Computed values

We ran r²SCAN on carbon at the oxygen position (site 3 of 3) in Ru2O5 in No. 15 (1/20 substitution) and found that its ΔE_sub is 4.42 eV.